{"compound": "Cl2HK", "space_group": "I4/mcm", "method": "DFT-HSE06", "theoretical smallest direct gap [eV]": 7.02, "theoretical band gap with SOC [eV]": 6.99}
{"compound": "Sc5HfAg4", "space_group": "P4/mmm", "method": "DFT-r2SCAN", "theoretical band gap Eg [eV]": 0.00}
{"compound": "CaFS2Sn", "space_group": "P4/nmm", "method": "r2SCAN+rVV10", "mean atomic volume [Å^3/atom]": 19.8}
{"compound": "AcNa2Se4Y", "space_group": "P2/m", "method": "r2SCAN+rVV10", "electron effective mass for density of states calculations [m_0]": 0.69, "conduction-band effective DOS at room temperature [cm^-3]": 1.4e+19, "energy of the next conduction band above the lowest one [eV]": 0.13, "effective mass of a hole (m*h) [m_0]": 1.4, "hole DOS effective mass [m_0]": 3.7, "valence-band effective DOS at room temperature [cm^-3]": 1.8e+20}